Calculated properties

Ti (space group P63/mmc, hexagonal), Ni substituting for Ti at the I2 intrinsic stacking fault on (0001)
functional: DFT-r2SCAN
remark: this method probably overstates the magnetism
magnetic moment of the nickel atom on the lattice site closest to the fault: 0.02 Bohr magnetons